DFT results

compound  space group  case  functional  remark  result
hydroxylated rutile SnO2(110), with 4.7 terminal OH and 4.7 bridging OH per nm²  -  surface O atom (bonded to Sn, and to Si of the adsorbate; accepting an H bond from O; level with the adsorbate-free surface's top heavy atom) beside the adsorbed product of the step O-H* + SiMe3(NMe2) → O-SiMe3* + HNMe2, 0.78 nm⁻² coverage  r2SCAN on r2SCAN+rVV10 geometries  the product may have lower forms  Bader charge on O in the ground state -1.48 e; O Bader charge (core-hole state, incl. hole charge) -0.87 e
wurtzite GaN co-doped with Ca (25% of cation sites) and Zr (25% of cation sites)  -  fully relaxed, single Ga24Ca12Zr12N48 SQS  PBEsol  the same calculation in r2SCAN+rVV10 missed its lab check  in-plane optical dielectric constant (perpendicular to c) 6.57; high-frequency dielectric constant parallel to the c axis 6.72
a-SiO2 slab with 4.1 surface OH per nm²  -  reaction O-[C3H9Si]* + HfCp2Me2 → O-Hf(C5H5)2Me* + [C3H9Si]Me (HfCp2Me2 = bis(cyclopentadienyl)dimethylhafnium) at a full inhibitor layer of (dimethylamino)trimethylsilane (bound by SiMe3(NMe2) + H* → SiC3H9* + C2H7N; 2.8 per nm²), 1.45 nm² supercell  r2SCAN+rVV10  not checked against measurements; a higher saddle may lie on the way; from a constrained structure, not a true saddle; one patch of a glass that a learned potential made; the slab has a lower form  ΔE‡ relative to the separated reactants 2.42 eV; activation energy from the adsorbed state 3.01 eV
hydroxylated monoclinic ZrO2(-111) with 4.5 bridging OH nm⁻²  -  tetrakis(dimethylamido)hafnium adsorbed on a full inhibitor layer of butanethiol (bound by BuSH + OH* → C4H9S* + H2O; 3.0 per nm²), less one molecule per cell,, 1.33 nm² supercell  optB88-vdW//r2SCAN+rVV10  not checked against measurements  adsorption energy for molecular (undissociated) adsorption, negative if favorable -1.53 eV
bimolecular surface reaction of Zn(C2H5)2F and MoOF3 adsorbates to MoO(C2H5)F3 and Zn(C2H5)F adsorbates on the (110) face of molybdenum  -  -  harmonic transition-state theory on optB88-vdW//rev-vdW-DF2  the same calculation in rev-vdW-DF2 missed its lab check on barriers; the barrier may be far too high, as the path may not begin at the reactant's lowest pose; only an estimate, as no saddle converged  log10(k_rev/s⁻¹) at 300 °C, per site at unit coverages 3.4
amorphous In-Ga-O with In:Ga = 1:5  -  O vacancy (charge +1; the missing O was bonded to 1 In and 2 Ga; nearest metals Ga at 1.7 Å, In at 1.9 Å, Ga at 2.3 Å, Ga at 3.2 Å and Ga at 3.4 Å)  HSE06 on r2SCAN geometries  not checked against measurements; a learned potential made the glass; this form is never the stable one in HSE06  In, Ga and H hyperfine-induced ESR width (SD of the full spectrum about its centre) 136.9 mT; standard deviation of the complete electron paramagnetic resonance line shape from hyperfine coupling to all indium, gallium and hydrogen nuclei but the single largest contributor 57.8 mT; normalized participation ratio of the spin density (~180-atom cell) 0.040
bond scission in COH* to give OH* and a carbon adatom on the Si-terminated IrSi(011) facet (axes ordered b < a < c)  -  -  harmonic transition-state theory on r2SCAN+rVV10//rev-vdW-DF2  the same calculation in rev-vdW-DF2 missed its lab check on barriers  log10 of the forward rate constant in s⁻¹ at 200 °C 2.3; log10 of the forward rate constant in s⁻¹ at 300 °C 4.1; log10 of the forward rate constant in s⁻¹ at 400 °C 5.4; log10(k_rev/s⁻¹) at 300 °C, per site at unit coverages -1.7
a-HfO2 slab with 6.7 surface OH per nm²  -  CF3C2H4SH adsorbed, 1.19 nm² supercell  HSE06-D3(BJ)//r2SCAN+rVV10  not checked against measurements; one patch of a glass that a learned potential made  adsorption energy for molecular (undissociated) adsorption, negative if favorable -1.14 eV
4H-silicon carbide  -  substitutional Co on the Si site, hexagonal Si position in the 4H lattice, charge q = -2, 3 unpaired e⁻  HSE06  from a small supercell, whose images affect the defect strongly  on-site spring constant k_min of cobalt in the most compliant direction 15.4 eV/Å²; middle eigenvalue of the on-site force-constant matrix of Co 15.7 eV/Å²; on-site force constant of Co along the stiffest direction 15.7 eV/Å²
amorphous InGaZnO_x (In/Ga/Zn molar ratio 1/3/6)  -  O atom (neighbours Ga at 1.90 Å (which has 4 O), Zn at 1.92 Å (4 O), Zn at 2.03 Å (4 O), Zn at 2.09 Å (5 O)), defect-free, melt-quenched sample 3, broadened by 1 eV, energy scale aligned to the experimental peak of ZnO  r2SCAN with half a core hole  such values missed their lab check; a learned potential made the glass  X-ray absorption onset E_onset at the O K edge (0.25 Mb criterion) 532.28 eV; spectral centroid Ec of the oxygen K-edge absorption in the range 528 to 548 eV 539.09 eV; energy of the 1st of 3 peaks in the oxygen K-edge X-ray absorption spectrum 534.5 eV; hν at the 2nd of 3 O K-edge absorption maxima 538.2 eV; energy of the 3rd of 3 peaks in the O K-edge XAS spectrum 539.6 eV
Si(OSiH3)2(OH)-F(aq)  -  reactant state, dash marks the bond to be attacked  ωB97M-V/SMD//B3LYP-D4  -  Si-F Wiberg bond order (bond to the leaving group) 0.62; net atomic charge of the silicon centre from intrinsic atomic orbitals 2.02 e; IAO-derived partial atomic charge on the F being displaced -0.58 e; energy of the highest occupied molecular orbital -11.228 eV; lowest unoccupied molecular orbital (LUMO) energy (state may be diffuse) 0.647 eV
gas-phase dissociative ionization e⁻ + SiH3Ph → SiH2Ph + H⁺ + 2 e⁻  -  -  PBE0-D3(BJ)//ωB97X-D3(BJ)  not checked against measurements  thermochemical threshold Eth(0 K) 17.25 eV
CH3OH adsorbate on Ru(10-11)  -  -  detailed balance with unit sticking on r2SCAN+rVV10//rev-vdW-DF2  the same calculation in rev-vdW-DF2 missed its lab check on binding energies  log10(k_des/s⁻¹) at 200 °C 6.3; log10(k_des/s⁻¹) at 300 °C 7.9; log10(k_des/s⁻¹) at 400 °C 9.0
erbium-doped TiO2 anatase with interstitial hydrogen (1 Er in place of Ti and 1 H_int in 8 formula units)  -  lowest-energy configuration found, relaxed to zero stress, space group P1, parent anatase axes with a ≤ b, single domain at 0 K and constant strain  PBEsol  the same calculation in r2SCAN+rVV10 missed its lab check; functionals disagree on whether it's polar; the cell is polar, so this may be a frozen ferroelectric's response  dielectric constant along b between fields of ±1 MV/cm 79.3; induced polarization along b at 1 MV/cm (stiffer sense) 5.63 μC/cm²; stored energy density at 1 MV/cm along the b axis for the stiffer field polarity 2.47 J/cm³; induced dipole moment per unit volume at 1 MV/cm along the dielectrically softer sense of b 8.23 μC/cm²; Wst (1 MV/cm, E ∥ b, softer sense) 3.07 J/cm³
aqueous conversion of [Cu(C2H4N4)(H2O)5]²⁺ (octahedral, doublet, ligand bound by 1 ring N, protonated at ring N) to [Cu(C2H4N4)(H2O)4]²⁺ (square pyramidal, doublet, ligand bound by 1 ring N, protonated at ring N)  -  balanced by liquid water; ligand, in any protonation state: 3-amino-1,2,4-triazole  PBE0-D3(BJ)/SMD//B3LYP-D4 with no outer waters  not checked against measurements  standard free energy change ΔG° at 25 °C 4.2 kJ/mol
the reaction MoOBr4* → MoBr4* + O* on Si-terminated Mo3Si(110)  -  -  optB88-vdW//rev-vdW-DF2  the same calculation in rev-vdW-DF2 missed its lab check  activation energy (Ea) relative to the adsorbed reactant state 0.48 eV; Ea,app (from the gas-phase reactant) -3.32 eV
Mg solute atom at the [1-10]-axis Σ11 symmetric tilt CSL boundary on the (113) plane of fcc Cu  -  1 solute atom per 0.85 nm²  PBEsol  only its sign in r2SCAN was checked against measurements  Rice-Wang change in cleavage work per impurity atom (negative when embrittling), impurity at its minimum-energy site on either cleaved surface -0.60 eV
alpha-aluminum oxide  -  substitutional P on the Al site, charge-state-specific ground-state geometry  r²SCAN  not checked against measurements  lowest principal value of the force dipole tensor at defect charge q = 0 (positive when it dilates the crystal) 8.3 eV; middle principal value of the elastic dipole tensor Pij at q = 0 (positive = expands the crystal) 8.3 eV; maximum eigenvalue of the elastic dipole tensor Pij for q = 0 (positive = expansive) 18.5 eV
Zr5CdPb3  P63/mcm  -  r²SCAN  -  cell parameter a 8.874 Å; unit-cell parameter c 6.002 Å
amorphous InGaZnO_x (In/Ga/Zn molar ratio 2/1/3)  -  Zn atom (neighbours O at 1.94, 1.95, 1.97 and 2.06 Å; nearest metal In at 3.06 Å; 2.56 Å from the defect) at an O vacancy holding one H (charge 0; as H on metal; the missing O was bonded to 2 In, 1 Ga and 1 Zn; nearest metals In at 1.7 Å, In at 1.8 Å, Ga at 2.5 Å, Zn at 2.6 Å and Zn at 3.2 Å)  LAK on r2SCAN geometries  not checked against measurements; a learned potential made the glass; the isotropic part lacks core polarization; this form is never the stable one in HSE06  zinc-67 isotropic hyperfine constant -9.2 MHz; smallest-magnitude ⁶⁷Zn A-tensor principal component -7.9 MHz; intermediate-magnitude principal component of the zinc-67 hyperfine interaction -9.8 MHz; ⁶⁷Zn hyperfine tensor eigenvalue of greatest magnitude -9.9 MHz
amorphous InGaZnO4 of low density (5.53 g/cm³)  -  In atom (bonded to 5 O; to 6 O without the defect; 2.52 Å from the defect) at interstitial H (charge -1; as a hydroxyl; nearest metals Zn at 2.4 Å, In at 2.5 Å, In at 2.5 Å, In at 2.6 Å and Ga at 2.9 Å)  r²SCAN  not checked against measurements; a learned potential made the glass; it may ionize in a larger cell; metals trap two of the electrons, and in HSE06 such forms are almost never as stable as charge +1; without the cell's charged background, about 0.2 eV higher per unit of positive charge; with the core hole its sign may differ  initial-state contribution to the In 1s binding energy shift from the average over In atoms in the defect-free film 0.41 eV; In 1s binding energy shift in the initial-state approximation, relative to the same atom without the defect -0.06 eV
intermediate in the gas-phase formation of AlCl2I and AlClI2 from AlCl3 and AlI3 via ligand exchange  -  S = 0, new bonds formed and old bonds not yet broken  ωB97M-V//ωB97X-D3(BJ)  not checked against measurements  H(298 K) − ΣH(free reactants, 298 K) -112.8 kJ/mol
surface dissociation step C2H2* + * → CHC* + H* on Al/Co-terminated CoAl(110)  -  -  RPBE//rev-vdW-DF2  not checked against measurements  energy of reaction with all species adsorbed separately 0.32 eV
amorphous InGaZnO_x (In/Ga/Zn molar ratio 1/3/2)  -  O atom (bonded to 2 Ga and 1 Zn; 3.00 Å from the defect) at an O vacancy holding one H (charge +1; as H on metal; the missing O was bonded to 3 Ga; nearest metals Ga at 1.7 Å, Ga at 1.9 Å, Ga at 2.0 Å, Zn at 3.5 Å and Zn at 3.5 Å)  r²SCAN  not checked against measurements; a learned potential made the glass; without the cell's charged background, about 0.2 eV higher per unit of positive charge; with the core hole its sign may differ  initial-state contribution to the O 1s binding energy shift from the average over O atoms in the defect-free film 0.42 eV; O 1s binding energy shift in the initial-state approximation, relative to the same atom without the defect 0.23 eV
the first intermediate in the aqueous cleavage of the Si-O bond of Si(OSiH3)3-OH (a cluster model of SiO2) by HF with H3PO4  -  3 further explicit waters, etchant at 1 mol/L, its parts already together, associative path; at this point: adduct  B3LYP-D4/C-PCM  -  Si–O_LG distance (LG: leaving group) 1.704 Å; new Si–F bond length 1.743 Å; angle between the newly formed bond and the leaving-group bond 88 °
nickel disilicide  Fm-3m  freestanding (111) thin film (t = 0.62 nm), 6 atomic planes, both surfaces ending in Si 0.78 Å above the adjacent Ni plane as cut, ordered Cl overlayer adsorbed on the upper surface at 8 atoms nm⁻², current in the [10-1] direction at 300 K, from atomic-sphere projections  r²SCAN  -  layer-resolved ballistic conductance fraction (layer 6 from the top, Si plane) 9.9 %
gaseous TeMe(NHMe)  -  name: methyl(methylamido)tellurium  ωB97M-V//ωB97X-D3(BJ)  -  cation relaxation energy (E_relaxed − E_neutral geometry) -0.63 eV
gas-phase reaction AsH2(NHtBu) → AsH2 + NHtBu  -  -  a collision-limit estimate on PBE0-D3(BJ)  not checked against measurements  log10(k∞,max/s⁻¹) at 200 °C -7.5; log10(k∞,max/s⁻¹) at 300 °C -2.9; log10(k∞,max/s⁻¹) at 400 °C 0.3
AlHCl adsorbed on Ir(111)  -  -  rev-vdW-DF2  a bond is so stretched that an adsorbate may be little more than its pieces  shortest adsorbate-to-substrate Al–Ir bond distance 2.47 Å; shortest adsorbate-to-substrate H–Ir bond distance 1.62 Å; Al-Cl bond length of the adsorbed species 2.09 Å
polar orthorhombic ZrO2 (space group 29) with cation-site Er at 6.25% and compensating O vacancies on 1.56% of the O sublattice  -  biaxially strained (-2%) (001) film, one Zr30Er2O63 special quasi-random supercell, monodomain state, direction 1 the long axis and direction 3 the polar axis, with P measured from fluorite  r²SCAN  not checked against measurements  piezoelectric coefficient e31 -0.54 C/m2; piezoelectric coefficient e32 -1.84 C/m2; piezoelectric coefficient e15 0.00 C/m2; piezoelectric coefficient e24 0.84 C/m2
Si(100)-(2×1):H with one H per dimer atom  -  reaction Si-H* + HfCp(OMe)3 → Si-OMe* + HfH(C5H5)(OMe)2 (HfCp(OMe)3 = (cyclopentadienyl)trimethoxohafnium), cell footprint 1.18 nm², gas pressure set to 10 Pa  transition-state theory on optB88-vdW//r2SCAN+rVV10  r2SCAN+rVV10 missed its lab check on sticking probabilities; the saddle covers only part of the step  Ea(from adsorbed state, 250 °C) in the Arrhenius rate law 0.67 eV; common logarithm of the forward reaction rate coefficient (per second, from the adsorbed state) at 250 °C 5.0; log10 of the backward rate constant (s⁻¹) at 250 °C 10.1; log10 of the probability of reaction per gas-surface collision at 250 °C -8.4
short-circuited Ru(0001)/Pca2_1-Hf0.5Zr0.5O2(111)/Ru(0001) heterostructure  -  6 cation planes thick, ordered alloy, at -2% biaxial strain, hcp Ru strained to fit the film, abrupt single-domain model, polarization counted from cubic fluorite  PBEsol with a finer k-mesh on r2SCAN+rVV10 geometries  the same calculation in HSE06 missed its lab check  electron barrier height for polarization directed away from the interface 1.55 eV; electron injection barrier at the electrode to which the polarization points 1.75 eV; depth of the valence-band maximum below the electrode Fermi level (P away from the interface) 2.52 eV; hole SBH at the interface on the head side of the polarization vector 2.31 eV